{"compound": "zircon-type ZrSiO₄", "system": "+3% biaxial strain in the (100) plane, other dimensions held", "method": "rigid-ion Morse (force field)", "strain-induced change in total energy [meV/atom]": 34.40, "mean in-plane stress (negative in compression) [GPa]": 15.30}
{"compound": "GeSi3", "space_group": "Pmn21", "system": "+0.75% biaxial strain in the (001) plane", "method": "Tersoff (force field)", "strain-induced change in total energy [meV/atom]": 1.013, "mean in-plane stress (negative in compression) [GPa]": 1.055}
{"compound": "Sn₅SiGe₆", "space_group": "P3m1", "system": "-3% biaxial strain in the (11-20) plane", "method": "DFT-PBEsol", "remark": "doubtful", "strain-induced change in total energy [meV/atom]": 18.15}
{"compound": "ordered InP₀.₈As₀.₂", "space_group": "I4̄m2", "system": "+1.5% biaxial strain in the (001) plane", "method": "PET-MAD-S 1.6+D3(BJ) (machine-learned potential)", "strain-induced change in total energy [meV/atom]": 2.747, "mean in-plane stress (negative in compression) [GPa]": 1.123}